Simulation summary

AsMgNa (P-6m2) by DFT-LDA -> DOS near E_F (about ±0.2 eV) 0.059 states/eV per atom
Bi3S3Te2 (I4/mmm) by r2SCAN+D3(BJ) -> formation energy -0.1 eV/atom
Cu2ZnTiS2Se2 (Fmm2) by HSE06 hybrid DFT -> calculated minimum direct band gap 1.617 eV, hole effective mass (harmonic mean over directions) 0.839 m0
C2NiY (Amm2) by LAK (remark: doubtful: it includes the strain energy of another functional's geometry) -> formation energy -0.4 eV/atom
HfP2Sc (P4/mmm) by SevenNet-0 (machine-learned potential) -> cell volume per atom 18 A^3/atom
As2BiSc6Se3 (C2/m) by AM05 -> formation energy -1.4 eV/atom
Al3CuRu2 (Cmmm), constrained to the Ru2AuAl3 lattice by HSE06 hybrid DFT (remark: without LO-TO splitting) -> maximum zone-center phonon frequency (no LO-TO splitting) 362 1/cm
MgRu2V (Fm-3m), at 10 GPa by r2SCAN meta-GGA -> DOS near E_F (about ±0.2 eV) 0.783 states/eV per atom, Fermi-surface average of v_F 3.861 10⁵ m/s
Cd2O4V (C2/m) by HSE12 -> cell volume per atom 13 A^3/atom
Be4HgS5 (R3m) by r2SCAN meta-GGA -> effective mass of electrons 0.56 m0
Mg2MoPt3 (P4/mmm) by GGA-PBEsol -> calculated energy gap 0.0 eV
Al4Cr3Fe (P4/mmm) by MS-B86bl (remark: not the ground state) -> net magnetic moment μ 1.3 Bohr magnetons per atom